Calculated properties

| Formula | Symmetry | System | Method | Remark | Result |
|---|---|---|---|---|---|
| Fe$_8$Ni$_2$In$_3$Ga | Pm, no. 6 | - | PBEsol+DMFT | - | maximum long-time d-shell magnetic moment in the paramagnetic phase 2.146 μB; largest instantaneous d-shell magnetic moment 2.514 μB |
| Co4Ni | Immm | - | PBEsol+DMFT | - | maximum long-time d-shell magnetic moment in the paramagnetic phase 0.800 μB; largest instantaneous d-shell magnetic moment 1.619 μB; quasiparticle mass enhancement factor m*/m$_b$ 2.180 |
| delta-AuSn | P63/mmc | Ti substituting for Sn, 1 in 16 | PBEsol+DMFT | - | maximum long-time d-shell magnetic moment in the paramagnetic phase 0.974 μB; largest instantaneous d-shell magnetic moment 1.812 μB |
| LaCo$_{12}$B$_6$ | R$\bar{3}$m, no. 166 | neutral hydrogen at an interstitial site, cell size N$_{atoms}$ = 38 | PBEsol+DMFT | - | maximum long-time d-shell magnetic moment in the paramagnetic phase 0.399 μB; largest instantaneous d-shell magnetic moment 1.489 μB |
| Cu2Sb-type MnAlGe | P4/nmm, no. 129 | indium-on-aluminum substitution, 1 in every 8 substituted | PBEsol+DMFT | - | maximum long-time d-shell magnetic moment in the paramagnetic phase 2.288 μB; largest instantaneous d-shell magnetic moment 2.794 μB |
| PtNiS$_4$ | P2/m, no. 10 | - | PBEsol+DMFT | - | maximum long-time d-shell magnetic moment in the paramagnetic phase 0.118 μB; largest instantaneous d-shell magnetic moment 1.119 μB; quasiparticle mass enhancement factor m*/m$_b$ 1.129 |
| Ti$_6$C$_2$O | P4$_2$/mnm, no. 136 | - | PBEsol+DMFT | - | maximum long-time d-shell magnetic moment in the paramagnetic phase 0.093 μB; largest instantaneous d-shell magnetic moment 1.589 μB; quasiparticle mass enhancement factor m*/m$_b$ 1.192 |
| FeCo2Pt | I-4m2 | (100) surface, 5.4 Å film | PBEsol+DMFT | - | maximum long-time d-shell magnetic moment in the paramagnetic phase 2.820 μB; largest instantaneous d-shell magnetic moment 2.953 μB |
| Cs2InCrBr6 | Fm-3m | neutral Br vacancy, 30-atom cell | PBEsol+DMFT | not the ground state | maximum long-time d-shell magnetic moment in the paramagnetic phase 4.104 μB; largest instantaneous d-shell magnetic moment 4.178 μB |
| MnCoSn$_4$(100) slab | I422, no. 97 | t$_{film}$ = 12.9 Å | PBEsol+DMFT | - | maximum long-time d-shell magnetic moment in the paramagnetic phase 3.244 μB; largest instantaneous d-shell magnetic moment 3.437 μB |
| RuWO5 | Amm2 | - | PBEsol+DMFT | - | maximum long-time d-shell magnetic moment in the paramagnetic phase 0.199 μB; largest instantaneous d-shell magnetic moment 1.544 μB |
| Mn$_8$N | - | (111) slab, thickness t ≈ 8 Å | PBEsol+DMFT | - | maximum long-time d-shell magnetic moment in the paramagnetic phase 2.994 μB; largest instantaneous d-shell magnetic moment 3.331 μB |